- PSG with a cation fraction P/(P + Si) of 1/9 (model Si₃₂P₄O₇₄), reaction P-O + NH3 → P-NH2 + H-O of one molecule with one P-O bond, in the reaction product of one representative 1.55 Å bond between the attacked P, bound to 4 O, and the leaving O, bridging 1 P and 1 Si at 147°: r²SCAN+rVV10 (remark: the glass is a bond-switching model) P–O distance (attacked atom to leaving atom) 2.84 angstrom, distance from the molecule-derived N to the attacked P site 1.61 angstrom, interatomic distance between the reacting molecule's N and the migrating H 3.08 angstrom, r(leaving O···transferred H) 0.97 angstrom